Simulation summary

regular Si-Si bond with added NH near the interface of SiO2 on relaxed Si0.25Ge0.75(001), depth in Si0.25Ge0.75 = 0.7 Å, relative to interface 2 | HSE06 (remark: one site in one model; a lower structure may be missing; not checked against measurements) | passivation reaction energy (negative if exothermic) exchanging atoms with N2 molecules and H2 molecules (Fermi level at mid-gap of Si0.25Ge0.75): -1.24 eV | passivation reaction energy (negative if exothermic) from NH3, releasing H2 (Fermi level at mid-gap of Si0.25Ge0.75): -0.13 eV
Ge dangling bond (backed by three O) with added NH2 near the interface of GeO2 on Ge(001), a-GeO2 side of interface 2, d = 3.6 Å | r2SCAN (remark: one site in one model; a nearby site is lower; a lower state of another sort isn't counted; the site was built around H, so may be tight; a lower structure may be missing; not checked against measurements) | passivation reaction energy (negative if exothermic) exchanging atoms with N2 molecules and H2 molecules (Fermi level at mid-gap of Ge): -2.08 eV | passivation reaction energy (negative if exothermic) from NH3, releasing 1/2 H2 (Fermi level at mid-gap of Ge): -1.09 eV
three-Si-backbonded C dangling bond plus NH2 near the interface between SiO2 and the polar faces of 4H-SiC, depth 1.0 Å in the 4H-SiC, SiO2 on C-face (000-1), interface 2 | r2SCAN (remark: one site in one model; the site was built around H, so may be tight; a lower structure may be missing; its depth differs with its charge; not checked against measurements) | passivation reaction energy (negative if exothermic) exchanging atoms with N2 molecules and H2 molecules (Fermi level at mid-gap of 4H-SiC): -0.83 eV | passivation reaction energy (negative if exothermic) from NH3, releasing 1/2 H2 (Fermi level at mid-gap of 4H-SiC): 0.16 eV